Task: estimate the r²SCAN+rVV10 result for the etch step *ZnF + *O + HF(g) + HF(g) → *ZnF-F + *O-H + HF(g), where F is shared with Zn and Zn (HF splitting its H-F bond over ZnF and O, with a second HF as the proton's relay) on wurtzite ZnO(10-10), fluorinated, F coverage 11.9 nm⁻² (at a site with one Zn that starts bonded to O at 1.88, O at 1.93, O at 1.99 and F at 2.05 Å, 1.34 nm² cell) (remark: the saddle covers only a later part of the step; the saddle may be that of another motion; the surface is metastable, as it has a lower form; so low a frequency is only rough).
Answer: lower limit on the imaginary-mode frequency νi at the saddle point 22 cm^-1

Task: estimate the r²SCAN+rVV10 result for the reaction N-SiH2(SiH3)* + NH3 → N-SiH2(NH2)* + SiH4 (co-reactant's ligand exchange; following N-H* + Si3H8 → N-SiH2(SiH3)* + SiH4; the grafted Si is bonded to one NH of the surface) on β-Si₃N₄(0001) with NH₂ at 6.0 × 10¹⁴ cm⁻² and NH at 6.0 × 10¹⁴ cm⁻² (1.50 nm² cell) (remark: so low a frequency is only rough).
Answer: lower limit on νi of the TS imaginary mode 156 cm^-1

Task: estimate the r²SCAN+rVV10 result for the reaction O-H* + POCl3 → O-POCl2* + HCl (first ligand exchange) on α-cristobalite SiO₂(101) with a single-silanol surface concentration of 4.9 × 10¹⁴ cm⁻² (1.63 nm² cell) (remark: so low a frequency is only rough).
Answer: lower limit on νi of the TS imaginary mode 191 cm^-1

Q: What does r²SCAN+rVV10 give for the reaction O-H* + MoO2Cl2 → O-MoO2Cl* + HCl (first ligand exchange) on hydroxylated m-HfO₂(-111) (2.3 terminal OH, 2.3 bridging OH and 2.3 H₂O nm⁻²) (1.31 nm² cell) (remark: other bonds change too; the saddle covers only part of the step; so low a frequency is only rough)?
A: The lower limit on νi of the TS imaginary mode is 75 cm^-1.

Q: What does r²SCAN+rVV10 give for the etch step COF2(g) → COF (on 1 Al and 1 O) + F (on 1 Al), with the surface's O-Al parted (COF2 breaking its C-F bond) on adsorbate-free amorphous Al₂O₃ (1.11 nm² cell) (remark: one patch of a glass that a learned potential made; the saddle covers only a later part of the step; so low a frequency is only rough)?
A: The lower limit on the imaginary-mode frequency νi at the saddle point is 124 cm^-1.

Task: estimate the r²SCAN+rVV10 result for the etch step Cl2(g) → Cl (on a further Ge) + Cl (on a further Si), with the surface's Si-Ge parted (the first reaction of Cl2 near the Ge-Si back bond of (*Ge)(*Si)(*SiH)GeH) on dimerized Si₀.₅Ge₀.₅(100)-(2×1) with all dimer atoms singly capped by hydrogen (at a site with one Ge that starts bonded to H at 1.54, Si at 2.40, Si at 2.46 and Ge at 2.44 Å, 1.22 nm² cell) (remark: one random arrangement of the alloy; so low a frequency is only rough).
Answer: lower limit on the imaginary-mode frequency νi at the saddle point 121 cm^-1

Q: What does r²SCAN+rVV10 give for the etch step COF2(g) → COF (on 1 O) + F (on 1 W) (COF2 breaking its C-F bond) on bare monoclinic WO3(001) (1.08 nm² cell)?
A: The lower bound on the imaginary frequency of the first-order saddle point is 370 cm^-1.